According to r²SCAN, the (010) surface of Pt2HgSb in Pbcm has a workfunction of 4.60 eV. According to r²SCAN, PrCdZnFeO6 in P21 has an E_form of -1.95 eV/atom. At the r²SCAN+D4 level, PtAl2V2Te7 in #156 shows a mean atomic volume of 28.0 A^3/atom. At the Boltzmann equation in r²SCAN+U, with Mg's mass set to 58.7 level, MgNiO2 in #141 (temperature: 300, grain: 20, mass of: Mg, mass: 58.7) (remark: without scattering by spins) shows a Tr(κ_ph)/3 at T = 300 K from the phonon Boltzmann equation at the r2SCAN+U level, with one atomic species assigned a different mass of 38.58 W m⁻¹ K⁻¹, a largest principal value of the r2SCAN+U BTE lattice thermal conductivity tensor at 300 K after mass substitution on one element of 39.04 W m⁻¹ K⁻¹, a lattice thermal conductivity along the least conductive direction at 300 K (BTE, r2SCAN+U, atomic mass of one element modified) of 37.67 W m⁻¹ K⁻¹, a κ_L,max/κ_L,min at 300 K with the mass of one element modified (r²SCAN+U, BTE) of 1.04, an average isotopically pure lattice thermal conductivity at 300 K (BTE, r2SCAN+U, atomic mass of one element modified) of 39.79 W m⁻¹ K⁻¹ and an a-axis phonon thermal conductivity κ_ph at T = 300 K (Boltzmann transport, r2SCAN with Hubbard U, one element's mass artificially changed) of 39.04 W m⁻¹ K⁻¹. According to r²SCAN+rVV10, PbSn7O16 in #3 has a shear modulus G of 84 GPa and a Young modulus of 220 GPa. At the r²SCAN level, Ta3SiN4 in #221 shows a transport spin polarization (negative if minority spins dominate) of 0.00 %, a smallest principal plasma frequency of 8.95 eV, a free-carrier plasma frequency along the direction where it is highest of 8.95 eV, a resistivity–MFP product of 6.0 10⁻¹⁶ Ω m², a best-axis ρλ product of 6.0 10⁻¹⁶ Ω m² and a ρλ along the worst axis of 6.0 10⁻¹⁶ Ω m². At the an optimally tuned hybrid with spin-orbit coupling level, SrAuO2 in C2/m shows a calculated VBM–CBM gap of 3.11 eV. According to HSE06, on the structure from r²SCAN+U, TiTaO4 in #7 has a HSE06 electronic dielectric constant of 5.47. At the r²SCAN level, YMgHf2N4 in #74 shows a polarization contrast in reflectance at 633 nm of 2 points, an average interband ε_2 from 800 to 2500 nm of 1.4, an average C_abs/V of a small sphere in water (λ = 700–1350 nm) of 35.2 μm² per μm³ and an average C_abs/V of a small sphere in water (λ = 400–700 nm) of 4.5 μm² per μm³. According to r²SCAN+rVV10, Ta3N(101) surface in #71 has a workfunction of 3.70 eV. At the HSE06 level, GaAl3O6 in P-1 shows a magnetic moment of 0.00 Bohr magnetons per atom. According to time-dependent r²SCAN, WReB4 in #25 has a position of the main maximum of −Im(1/ε) in TD-DFT of 26.7 eV. According to r²SCAN, Ta7Ir6B8 in #175 has a magnetic moment of 0.00 Bohr magnetons per atom. According to r²SCAN, Zn3Ga4N6 in #58 has a calculated VBM–CBM gap of 0.85 eV. According to r²SCAN, ZnAl2S4 in #82 has a shear modulus G of 32 GPa and a Young modulus of 79 GPa. According to HSE06+D3, TlBiTeSe in R3m has a mean atomic volume of 30.6 A^3/atom. At the r²SCAN level, YRuBeB in #33 shows a crystal density of 6.53 g/cc, an E_compound − E_competing phases of 25 meV atom⁻¹ and a cohesion energy of 5.60 eV/atom. According to r²SCAN+rVV10, Mg6Zr2Zn in I4/mmm has a mean atomic volume of 21.2 A^3/atom. According to r²SCAN+rVV10, AgMoIO6 in #113 has a magnetic moment of 0.00 Bohr magnetons per atom. At the perturbation theory (r²SCAN) level, beta-B2O3 in #36 (temperature: 300, bands: hse06, carriers: electrons, doping: 19) shows an optical dielectric constant (AMSET input) of 2.9. At the strained cells' levels (r²SCAN, without spin-orbit coupling) level, SnGeTe2 in #10 shows a deformation potential constant E_1 for electrons of 2.3 eV. According to r²SCANh, ZnTi3O7 in R3 has a magnetic moment of 0.00 Bohr magnetons per atom. At the r²SCAN level, TiAgIn in #216 shows a calculated direct band gap of 0.47 eV. According to r²SCAN+rVV10, K2In2BiSb in #8 has a magnetic moment of 0.00 Bohr magnetons per atom. According to r²SCAN, Hg3Ta4O12 in #146 has a crystal density of 8.42 g/cc and a cohesion energy of 5.88 eV/atom. At the r²SCAN level, ScNb5C6 in #164 shows a bulk elastic modulus of 284 GPa. At the phonons at Γ and the response to a field (r²SCAN) level, Cu2HgTiSe4 in I-42m (temperature: 600, bands: hse06, carriers: holes, doping: 19) shows a static dielectric constant used in AMSET of 20.2 and an effective polar optical phonon energy of 13 meV. At the r²SCAN+U level, LaTi(BO3)2 in #2 shows an E_form of -3.18 eV/atom. At the r²SCAN level, CsNaBi in #139 shows a shear modulus G of 6 GPa and a Young modulus of 16 GPa. At the r²SCAN level, ZnGa2GeN4(010) surface in #7 shows an ionisation energy of 5.68 eV. At the r²SCAN level, TbGaH2 in #63 (remark: 4f moments left out) shows a magnetic moment of 0.00 Bohr magnetons per atom. According to r²SCAN, BaSr4O5 in #12 has a LTC in the direction of easiest heat flow at 300 K from the phonon Boltzmann equation at the r2SCAN level of 5.00 W m⁻¹ K⁻¹.